compound	space group	case	functional	result
Ga1 La1 Mg1 Pd2	I-4m2, no. 119	-	PBEsol	min. optical phonon freq. at Γ (imag. as negative) 82.69 cm^-1; phonon resistivity ρ_ph perpendicular to c at T = 300 K 24.85 μΩ·cm; phonon contribution to the c-axis resistivity at 300 K 40.06 μΩ·cm; EPC constant λ 0.546; conduction-electron mean free path at 300 K 4.755 nm
As2 B3 Bi1	P3m1, no. 156	-	PBEsol	min. optical phonon freq. at Γ (imag. as negative) 76.81 cm^-1; isotropic average of the lattice thermal conductivity tensor at 300 K 146.7 W m-1 K-1; in-plane (⊥ c) lattice thermal conductivity at 300 K 195.4 W m-1 K-1; lattice thermal conductivity parallel to c (300 K) 49.21 W m-1 K-1; Tr(κ_L)/3 at 300 K with zero isotopic mass variance 150.8 W m-1 K-1
ordered Ba1.5Sr0.5Ag2S3	Cm, no. 8	constrained to the Ba3SrAg4Se6 lattice	HSE06	min. optical phonon freq. at Γ (imag. as negative) 20.14 cm^-1
HfVSnS6	R3	-	r2SCAN+D3(BJ)	min. optical phonon freq. at Γ (imag. as negative) 59.05 cm^-1
Nb2VMo	P4/mmm	-	PBEsol	min. optical phonon freq. at Γ (imag. as negative) 119.5 cm^-1; phonon resistivity ρ_ph perpendicular to c at T = 300 K 14.67 μΩ·cm; phonon contribution to the c-axis resistivity at 300 K 13.40 μΩ·cm; EPC constant λ 0.873; conduction-electron mean free path at 300 K 4.263 nm
SrPdF6	Fm-3m	-	LDA	min. optical phonon freq. at Γ (imag. as negative) -44.87 cm^-1; average ε_∞ 2.318; long-wavelength refractive index n_∞ averaged over polarisation directions 1.523; signed birefringence (n_ε − n_ω) 0.000
Ag1 In1 Sn1	Ima2, no. 46	-	PET-OMat-S (machine-learned potential)	min. optical phonon freq. at Γ (imag. as negative) 36.37 cm^-1
ordered In0.5Al0.5BN2	I-4, no. 82	-	PBEsol	min. optical phonon freq. at Γ (imag. as negative) 250.1 cm^-1; average ε_∞ 5.855; long-wavelength refractive index n_∞ averaged over polarisation directions 2.420; signed birefringence (n_ε − n_ω) -0.038
Ca1 F6 La1 Na1	P3, no. 143	ε_biax = -2% in the (0001) plane	r2SCAN	min. optical phonon freq. at Γ (imag. as negative) 101.8 cm^-1; average ε_∞ 2.377; long-wavelength refractive index n_∞ averaged over polarisation directions 1.542; signed birefringence (n_ε − n_ω) 0.024
chalcopyrite ZnGeSb2	-	ε_biax = +3% in the (001) plane	r2SCAN	min. optical phonon freq. at Γ (imag. as negative) 56.28 cm^-1
Ca2Pt2Ga	Immm	on the lattice of Ca2Pt2Sn	r2SCAN	min. optical phonon freq. at Γ (imag. as negative) 67.55 cm^-1; EPC constant λ 0.377; conduction-electron mean free path at 300 K 8.200 nm
CeSnO4	P4/mmm	-4.5% biaxial strain in the (001) plane	r2SCAN	min. optical phonon freq. at Γ (imag. as negative) -305.1 cm^-1